When the reaction Sn-O-H* + InMe3 → Sn-O-InMe2* + CH4 (next cycle's ligand exchange; following O-H* + SnCl4 → O-SnCl3* + HCl and then O-SnCl3* + H2O → O-SnCl2(OH)* + HCl and then O-SnCl2(OH)* + H2O → O-SnCl(OH)2* + HCl and then O-SnCl(OH)2* + H2O → O-Sn(OH)3* + HCl; the grafted Sn is bonded to one O and one OH of the surface) on α-cristobalite SiO2(101) surface with 4.9 single silanol groups/nm² (1.63 nm² cell) is calculated with transition-state theory on rev-vdW-DF2//r2SCAN+rVV10 (remark: r2SCAN+rVV10 missed its lab check on barriers; other bonds change too; the starting surface has a lower form), the log10(r/s⁻¹) per free site from the gas at 1 Torr and 100 °C is 4.2, the log10(r/s⁻¹) per free site from the gas at 1 Torr and 200 °C is 3.1, the log10(r/s⁻¹) per free site from the gas at 1 Torr and 300 °C is 2.5, the log10(r/s⁻¹) per free site from the gas at 1 Torr and 400 °C is 2.1, the log10 of the first-order rate constant in s⁻¹ for barrier crossing from the adsorbed state at 100 °C is 6.3 and the log10 of the first-order rate constant in s⁻¹ for barrier crossing from the adsorbed state at 200 °C is 7.4.